DFT results

optB88-vdW//rev-vdW-DF2 predicts that *Mo(PF)F2 → *Mo(PF)F + *F over Mo(110) (remark: the same calculation in rev-vdW-DF2 missed its lab check) has an activation energy from the adsorbed reactant of 0.17 eV.